Calculated properties

Within DFT-HSE06, SrCu2O2 (I41/amd, #141) (temperature: 300) is found to have a lattice thermal conductivity in its best direction at 300 K by the Boltzmann equation in HSE06 of 2.57 W/(m K), a mean lattice thermal conductivity with one isotope of each element at 300 K by the Boltzmann equation in HSE06 of 2.45 W/(m K), a share of the heat-carrying phonons' scattering that is by four-phonon collisions at 300 K by the Boltzmann equation in HSE06 of 18.5 %, a free path beyond which half of the heat is carried at 300 K by the Boltzmann equation in HSE06 of 12.4 nm, a lattice thermal conductivity along a at 300 K by the Boltzmann equation in HSE06 of 2.38 W/(m K) and a lattice thermal conductivity along b at 300 K by the Boltzmann equation in HSE06 of 2.38 W/(m K).
Within DFT-HSE06, HgGaAlSiAs4 (Pc) is found to have a lattice thermal conductivity in its best direction at 300 K by the Boltzmann equation in HSE06 of 7.32 W/(m K) and a share of the lattice thermal conductivity in HSE06 at 300 K that is left in grains of 50 nm of 30 %.
LiInSi2N4 (I-4, #82) (temperature: 300) was studied in DFT-HSE06, where its lattice thermal conductivity in its best direction at 300 K by the Boltzmann equation in HSE06 equals 32.97 W/(m K), its mean lattice thermal conductivity with one isotope of each element at 300 K by the Boltzmann equation in HSE06 equals 33.44 W/(m K), its share of the heat-carrying phonons' scattering that is by four-phonon collisions at 300 K by the Boltzmann equation in HSE06 equals 2.0 %, its free path beyond which half of the heat is carried at 300 K by the Boltzmann equation in HSE06 equals 210.7 nm, its lattice thermal conductivity along a at 300 K by the Boltzmann equation in HSE06 equals 32.97 W/(m K) and its lattice thermal conductivity along b at 300 K by the Boltzmann equation in HSE06 equals 32.97 W/(m K).
MgTeO4 (Cmmm, #65) (temperature: 300) was studied in DFT-HSE06, where its lattice thermal conductivity in its best direction at 300 K by the Boltzmann equation in HSE06 equals 45.24 W/(m K), its mean lattice thermal conductivity with one isotope of each element at 300 K by the Boltzmann equation in HSE06 equals 28.98 W/(m K), its share of the heat-carrying phonons' scattering that is by four-phonon collisions at 300 K by the Boltzmann equation in HSE06 equals 7.6 %, its free path beyond which half of the heat is carried at 300 K by the Boltzmann equation in HSE06 equals 67.1 nm, its lattice thermal conductivity along a at 300 K by the Boltzmann equation in HSE06 equals 28.85 W/(m K) and its lattice thermal conductivity along b at 300 K by the Boltzmann equation in HSE06 equals 10.35 W/(m K).
Within DFT-HSE06, CuRhO2 (P63/mmc, #194) (temperature: 300) is found to have a lattice thermal conductivity in its best direction at 300 K by the Boltzmann equation in HSE06 of 120.65 W/(m K), a mean lattice thermal conductivity with one isotope of each element at 300 K by the Boltzmann equation in HSE06 of 123.73 W/(m K), a share of the heat-carrying phonons' scattering that is by four-phonon collisions at 300 K by the Boltzmann equation in HSE06 of 9.0 %, a free path beyond which half of the heat is carried at 300 K by the Boltzmann equation in HSE06 of 164.5 nm, a lattice thermal conductivity along a at 300 K by the Boltzmann equation in HSE06 of 120.65 W/(m K) and a lattice thermal conductivity along b at 300 K by the Boltzmann equation in HSE06 of 120.65 W/(m K).
Within DFT-HSE06, Mg2Sn3O8 (P63mc, #186) is found to have a lattice thermal conductivity in its best direction at 300 K by the Boltzmann equation in HSE06 of 13.70 W/(m K) and a rise in the lattice thermal conductivity in HSE06 at 300 K with one isotope of each element of 3.4 %.
K4Tl4Al6Si6O24ClF (P23, #195) (temperature: 300) was studied in DFT-HSE06, where its lattice thermal conductivity in its best direction at 300 K by the Boltzmann equation in HSE06 equals 1.23 W/(m K), its mean lattice thermal conductivity with one isotope of each element at 300 K by the Boltzmann equation in HSE06 equals 1.23 W/(m K), its share of the heat-carrying phonons' scattering that is by four-phonon collisions at 300 K by the Boltzmann equation in HSE06 equals 13.0 %, its free path beyond which half of the heat is carried at 300 K by the Boltzmann equation in HSE06 equals 1.9 nm, its lattice thermal conductivity along a at 300 K by the Boltzmann equation in HSE06 equals 1.23 W/(m K) and its lattice thermal conductivity along b at 300 K by the Boltzmann equation in HSE06 equals 1.23 W/(m K).
Within DFT-HSE06, ZnSiN2 (I-42d) (temperature: 300) is found to have a lattice thermal conductivity in its best direction at 300 K by the Boltzmann equation in HSE06 of 56.89 W/(m K), a mean lattice thermal conductivity with one isotope of each element at 300 K by the Boltzmann equation in HSE06 of 56.31 W/(m K), a share of the heat-carrying phonons' scattering that is by four-phonon collisions at 300 K by the Boltzmann equation in HSE06 of 3.5 %, a free path beyond which half of the heat is carried at 300 K by the Boltzmann equation in HSE06 of 608.1 nm, a lattice thermal conductivity along a at 300 K by the Boltzmann equation in HSE06 of 52.16 W/(m K) and a lattice thermal conductivity along b at 300 K by the Boltzmann equation in HSE06 of 52.16 W/(m K).